DFT results

HSE06 on r²SCAN geometries gives an O atom (bonded to 3 Ga; 2.78 Å from the defect) at an O vacancy holding two H (charge 0; as two H on metals; the missing O was bonded to 3 Ga; nearest metals Ga at 1.9 Å, Ga at 2.0 Å, Ga at 2.4 Å, Ga at 3.3 Å and Ga at 3.4 Å) in amorphous Ga-Zn oxide (Ga:Zn = 2:1) (remark: such values missed their lab check; a learned potential made the glass) an electric quadrupole coupling constant C_Q of the O-17 nucleus of 6.02 MHz.